| compound | system | functional | remark | result |
|---|---|---|---|---|
| Si-N cleavage reaction in the SiN_x wet etch by aqueous H₃PO₄ (model cluster SiF₃-NHSiF₃) | 3 additional explicit water molecules, 1 M etchant, associative mechanism | r2SCAN-D4/SMD//B3LYP-D4 | this method missed its lab check | Gibbs energy of the third reaction intermediate (adduct) minus the summed Gibbs energies of the individual reactants at 25 °C -20.7 kJ/mol; ΔG‡ of TS4 measured from the separated reactants at 25 °C (Si–N scission and H transfer) -5.9 kJ/mol; Gibbs energy ΔG of the post-reactive complex relative to the reactants at infinite separation (25 °C) -24.8 kJ/mol |
| Si–O bond cleavage in SiF₃-OGa(OH)₂(H₂O) (gallium silicate cluster model) by HF in aqueous solution | 3 additional explicit water molecules, 1 M etchant, associative mechanism | ωB97M-V/C-PCM//B3LYP-D4 | this method missed its lab check; includes the metal's uptake of water; the metal may hold too few waters; forms with a further bridge, which can be much lower, were left out | Gibbs energy of the third reaction intermediate (adduct) minus the summed Gibbs energies of the individual reactants at 25 °C -28.7 kJ/mol; ΔG of adduct intermediate IM4 with respect to the separate reactants at 25 °C -27.2 kJ/mol; relative Gibbs energy of transition state 5 (Si–O scission, 25 °C, separated reactants = 0) 8.9 kJ/mol; Gibbs energy ΔG of the post-reactive complex relative to the reactants at infinite separation (25 °C) -0.7 kJ/mol |
| aqueous Si–O hydrolysis (cluster: Si(OH)F₂-OSi(OH)₃, model for: SiO₂, reagent: H2O, assisting species: H₃PO₄) | 3 additional explicit water molecules, 1 M etchant, associative mechanism | ωB97M-V/SMD//B3LYP-D4 | this method missed its lab check | Gibbs energy of the third reaction intermediate (adduct) minus the summed Gibbs energies of the individual reactants at 25 °C 38.1 kJ/mol |
| Ge–O bond breaking by HCl(aq) in the oxide of SiGe modeled as a Ge(OH)F₂-OSiH₃ cluster | 3 more waters included explicitly, 1 mol dm⁻³ etchant with its components already associated, proceeds associatively | ωB97M-V/C-PCM//B3LYP-D4 | this method missed its lab check | Gibbs energy of the third reaction intermediate (adduct) minus the summed Gibbs energies of the individual reactants at 25 °C -6.7 kJ/mol; fourth transition-state free energy with respect to infinitely separated reactants (germanium–oxygen bond cleavage, 25 °C) 11.2 kJ/mol; Gibbs energy ΔG of the post-reactive complex relative to the reactants at infinite separation (25 °C) 4.7 kJ/mol |
| H₃O⁺-assisted Si–O bond scission by HF in the aluminum silicate cluster SiF₃-OAl(OH)₂(H₂O) in water | 3 more waters included explicitly, 1 mol dm⁻³ etchant with its components already associated, proceeds associatively | r2SCAN-D4/SMD//B3LYP-D4 | this method missed its lab check; includes the metal's uptake of water; the metal may hold too few waters; forms with a further bridge, which can be much lower, were left out | Gibbs energy of the third reaction intermediate (adduct) minus the summed Gibbs energies of the individual reactants at 25 °C -65.2 kJ/mol; G(TS4) − G(separated reactants) at 25 °C (TS4 involving 2 H transfers) -64.6 kJ/mol; ΔG of adduct intermediate IM4 with respect to the separate reactants at 25 °C -76.7 kJ/mol; relative Gibbs energy of transition state 5 (Si–O scission, 25 °C, separated reactants = 0) -26.5 kJ/mol; Gibbs energy ΔG of the post-reactive complex relative to the reactants at infinite separation (25 °C) -47.8 kJ/mol |
| the aqueous cleavage of the Si-O bond of Si(OH)F2-OSiH3 (a cluster model of SiO2) by acid hydrolysis with H3O⁺ | 2 further explicit waters, etchant at 1 mol/L, associative path | ωB97M-V/C-PCM//B3LYP-D4 | this method missed its lab check; probably too high, as the hydronium must stay beside the bond | Gibbs energy of the third reaction intermediate (adduct) minus the summed Gibbs energies of the individual reactants at 25 °C 78.4 kJ/mol; fourth transition-state free energy with respect to infinitely separated reactants (silicon–oxygen bond cleavage, 25 °C) 80.9 kJ/mol; Gibbs energy ΔG of the post-reactive complex relative to the reactants at infinite separation (25 °C) 50.5 kJ/mol |
| H₃PO₄-assisted aqueous Si–N bond hydrolysis at Si(NH₂)₂-NH in the cyclic silicon nitride cluster model Si(NH₂)₂NH(SiH₂NH)₃ | 3 additional explicit water molecules, 1 M etchant, associative mechanism | LC-ωPBE-D3(BJ)/SMD//B3LYP-D4 | this method missed its lab check | Gibbs energy of the third reaction intermediate (adduct) minus the summed Gibbs energies of the individual reactants at 25 °C -32.7 kJ/mol; ΔG of adduct intermediate IM4 with respect to the separate reactants at 25 °C -39.2 kJ/mol; relative Gibbs energy of transition state 5 (Si–O scission, 25 °C, separated reactants = 0) -4.6 kJ/mol; Gibbs free energy of the fifth intermediate (adduct) relative to the separated reactants at 25 °C -60.8 kJ/mol; ΔG(TS6) vs. separated reactants, H transfer, T = 25 °C -40.4 kJ/mol; G(Int6, adduct) − G(separated reactants) at 25 °C -47.2 kJ/mol |
| Hf(OH)₃-NH₂ + H₂O₂ reaction (aq, Hf–N cleavage, O–O retained, cluster model of oxidized Hf nitride surface) | 3 added explicit waters, c(etchant) = 1 mol/L, via initial addition of the new group to the metal | ωB97M-V/SMD//B3LYP-D4 | this method missed its lab check; includes the metal's uptake of water; the metal may hold too few waters | free-energy change from the separated reactants to the third intermediate at 25 °C (scissile bond intact, incoming non-water group coordinated to the metal) -130.0 kJ/mol; fourth transition-state free energy with respect to infinitely separated reactants (hafnium–nitrogen bond cleavage, 25 °C) -79.0 kJ/mol; Gibbs energy ΔG of the post-reactive complex relative to the reactants at infinite separation (25 °C) -111.5 kJ/mol |
| Si–Si bond rupture in aqueous medium with HF₂⁻ as the etching species (silicon represented by the cluster Si(SiH₃)(OH)₂–SiH₃) | 4 additional explicit water molecules, 1 M etchant, associative mechanism | ωB97M-V/C-PCM//B3LYP-D4 | this method missed its lab check | Gibbs free energy change ΔG from the free reactants to the 3rd intermediate (bond broken, central atom bearing a new group) at 25 °C 24.7 kJ/mol; Gibbs energy ΔG of the post-reactive complex relative to the reactants at infinite separation (25 °C) -108.3 kJ/mol |
| cleavage of the Si-N bond in SiF₃-NHSi(NH₂)₃ (a Si3N4 model cluster) by aqueous F⁻ | 3 additional explicit water molecules, 1 M etchant, associative mechanism | ωB97M-V/SMD//B3LYP-D4 | this method missed its lab check | Gibbs energy of the third reaction intermediate (adduct) minus the summed Gibbs energies of the individual reactants at 25 °C -2.7 kJ/mol; G_rel of the 4th TS (H transfer, 25 °C, zero at separated reactants) 15.8 kJ/mol; ΔG of adduct intermediate IM4 with respect to the separate reactants at 25 °C -52.0 kJ/mol; relative Gibbs energy of transition state 5 (Si–N scission, 25 °C, separated reactants = 0) -24.0 kJ/mol; Gibbs energy ΔG of the post-reactive complex relative to the reactants at infinite separation (25 °C) -49.4 kJ/mol |
| the aqueous cleavage of the Si-N bond of Si(NHSiH3)F2-NHSiH3 (a cluster model of silicon nitride) by F⁻ with NH4⁺ | 3 further explicit waters, etchant at 1 mol/L, its parts already together, associative path | r2SCAN-D4/SMD//B3LYP-D4 | this method missed its lab check | Gibbs energy of the third reaction intermediate (adduct) minus the summed Gibbs energies of the individual reactants at 25 °C 21.4 kJ/mol; fourth transition-state free energy with respect to infinitely separated reactants (silicon–nitrogen bond cleavage, 25 °C) 31.0 kJ/mol; Gibbs energy ΔG of the post-reactive complex relative to the reactants at infinite separation (25 °C) -38.7 kJ/mol |
| aqueous HF₂⁻ etch step that cleaves the Si-H bond of SiH₂(NH₂)-H (a cluster representing H-rich nitride or polysilazane) | 3 additional explicit water molecules, 1 M etchant, associative mechanism | r2SCAN-D4/SMD//B3LYP-D4 | this method missed its lab check | Gibbs free energy change ΔG from the free reactants to the 3rd intermediate (bond broken, central atom bearing a new group) at 25 °C 10.9 kJ/mol; G_rel of the 4th TS (H transfer, 25 °C, zero at separated reactants) 17.6 kJ/mol; Gibbs energy ΔG of the post-reactive complex relative to the reactants at infinite separation (25 °C) -85.4 kJ/mol |
| aqueous-phase reaction of OH⁻ with Ge(OH)₂F-GeH₃ (Ge cluster model) that breaks the Ge-Ge bond | 3 additional explicit water molecules, 1 M etchant, associative mechanism | ωB97M-V/SMD//B3LYP-D4 | this method missed its lab check | Gibbs free energy change ΔG from the free reactants to the 3rd intermediate (bond broken, central atom bearing a new group) at 25 °C 57.2 kJ/mol; G_rel of the 4th TS (H transfer, 25 °C, zero at separated reactants) 58.9 kJ/mol; Gibbs energy ΔG of the post-reactive complex relative to the reactants at infinite separation (25 °C) -37.5 kJ/mol |
| Si-Si scission of SiH₂(NH₂)-SiH₃ by HF₂⁻, aqueous phase, Si-rich SiN_x cluster model | 3 additional explicit water molecules, 1 M etchant, associative mechanism | DLPNO-CCSD(T)/CBS//B3LYP-D4 plus ωB97M-V/SMD solvation | this method missed its lab check | Gibbs free energy change ΔG from the free reactants to the 3rd intermediate (bond broken, central atom bearing a new group) at 25 °C -2.5 kJ/mol; G_rel of the 4th TS (H transfer, 25 °C, zero at separated reactants) 17.8 kJ/mol; Gibbs energy ΔG of the post-reactive complex relative to the reactants at infinite separation (25 °C) -123.6 kJ/mol |
| the aqueous cleavage of the Si-Si bond of SiHF2-SiH3 (a cluster model of silicon) by HF2⁻ with NH4⁺ | 3 further explicit waters, etchant at 1 mol/L, its parts already together, associative path | r2SCAN-D4/SMD//B3LYP-D4 | this method missed its lab check | Gibbs free energy change ΔG from the free reactants to the 3rd intermediate (bond broken, central atom bearing a new group) at 25 °C 25.8 kJ/mol; Gibbs energy ΔG of the post-reactive complex relative to the reactants at infinite separation (25 °C) -135.3 kJ/mol |
| Si-O bond scission in SiF₃-OHf(OH)₃ (Hf silicate cluster model) by aqueous F⁻ | 3 additional explicit water molecules, 1 M etchant, associative mechanism | ωB97M-V/C-PCM//B3LYP-D4 | this method missed its lab check; includes the metal's uptake of water; the metal may hold too few waters; forms with a further bridge, which can be much lower, were left out | Gibbs energy of the third reaction intermediate (adduct) minus the summed Gibbs energies of the individual reactants at 25 °C -93.8 kJ/mol; fourth transition-state free energy with respect to infinitely separated reactants (silicon–oxygen bond cleavage, 25 °C) -60.8 kJ/mol; Gibbs energy ΔG of the post-reactive complex relative to the reactants at infinite separation (25 °C) -78.0 kJ/mol |